Simulation summary

Task: estimate the r2SCANh result for orthorhombic Sn16O31Te [Fmm2] (no spin).
Answer: heat of formation -1.69 eV atom⁻¹

Task: estimate the r2SCAN, without spin-orbit coupling, over all directions result for CaO.
Answer: electron effective mass 0.57 m_e
Measurements on CaO (phase not stated) find an electron mass of 0.5 m_e (700 K, Hall mobility).